First-principles data

Calculations on BaPtGa₃ (space group I4mm) with DFT-LDA yield a ΔH_f of -0.67 eV per atom.
With r²SCAN+SOC, we obtain for Ru₇Rh₂ (space group P3̄1m) a density of states within about 0.2 eV of the Fermi energy of 0.979 states/eV per atom.
Calculations on tungsten trioxide (space group P4̄2₁m) (ε_biax = -0.75% in the (001) plane) with DFT (PBEsol) yield a unit cell dimension a of 7.518 angstrom.
Calculations on 1T-hafnium ditelluride (space group P3̄m1) (at a pressure of 0.5 GPa) with rVV10 yield a softest optical mode frequency at q = 0 (negative if unstable) of 86.34 cm^-1.
With HSE06 hybrid DFT, we obtain for InBiTa₂O₈ (space group P1̄) (ε_biax = -1.6% in the (001) plane) (remark: without LO-TO splitting) a maximum zone-center phonon frequency (no LO-TO splitting) of 885 cm^-1.
Calculations on Sc₂Cu₃Zn (space group P3̄m1) (lattice parameters set to Sc₂Ir₃Zn values) with DFT (PBEsol) yield a density of states within about 0.2 eV of the Fermi energy of 0.621 states/eV per atom, an isotropically averaged Drude plasma energy of 4.572 eV, a bare in-plane plasma frequency ω_p,ab of 4.295 eV, an intraband plasma energy for polarisation parallel to the c axis of 5.081 eV, a direction-averaged resistivity scaling figure of merit (ρ_0λ) of 10.40 10⁻¹⁶ Ω m² and a basal-plane resistivity scaling figure of merit (ρ_0λ) of 11.16 10⁻¹⁶ Ω m².
With PET-OMat-S (machine-learned potential), we obtain for Be2ZnSe3 (space group Cc) (+3.6% biaxial strain in the (001) plane) a total energy per atom referenced to zero strain of 22.61 meV/atom and an average in-plane stress (tensile positive) of 4.886 GPa.
Calculations on Li₅TlO₄ (space group P2/m) with DFT-LDA yield an electron band mass of 0.47 m0.
With DFT (PBEsol), we obtain for Al₃InSe₄ (space group Pm3̄m) a density of states within about 0.4 eV of the Fermi energy of 0.439 states/eV per atom, a VRH shear modulus G of 19.15 GPa, an E_Hill of 52.52 GPa, a highest Γ-point phonon frequency of the simulation cell of 184.5 cm^-1, a mixing energy relative to InSe and AlSe in the Fm3̄m structure of 41.33 meV/atom and a Hill-averaged Poisson ratio of 0.371.
Calculations on WGeSi (space group I4mm) with r2SCAN meta-GGA yield a c-axis resistivity–mean free path product of 45.12 10⁻¹⁶ Ω m².
Calculations on BaHgAsH (space group P4/nmm) with r2SCAN meta-GGA yield a softest optical mode frequency at q = 0 (negative if unstable) of -27.95 cm^-1.
Calculations on Mn2As (space group P4/nmm) (on the lattice of Mn2Sb) with DFT (PBEsol) yield a density of states within about 0.2 eV of the Fermi energy of 0.817 states/eV per atom, a spin polarisation in the vicinity of the Fermi level of -51.56 % and a largest local magnetic moment (spin contribution) of 3.487 Bohr magnetons. Experiment gives unstrained Mn2As (tetragonal, P4/nmm) an ordered moment of 3.7 μB (powder, for Mn, Mn(I) site, neutron diffraction).
Calculations on TiTaZn₂ (space group P4/mmm) with r²SCAN+rVV10 yield a density of states within about 0.2 eV of the Fermi energy of 0.420 states/eV per atom, an average band velocity magnitude at E_F of 5.895 10⁵ m/s, a spin polarisation in the vicinity of the Fermi level of 8.56 % and a largest local magnetic moment (spin contribution) of 0.829 Bohr magnetons.
With SevenNet-0 (machine-learned potential), we obtain for TiNb2C2 (space group Immm) a ΔH_f of -0.64 eV per atom.
With r2SCAN meta-GGA, we obtain for SrAl2Te4 (space group I422) (-2.25% biaxial strain in the (001) plane, other dimensions held) (remark: without LO-TO splitting) a maximum zone-center phonon frequency (no LO-TO splitting) of 355 cm^-1.
Calculations on CoNi₅ (space group P6̄2m) with HSE03 yield a theoretical energy band gap of 0.00 eV.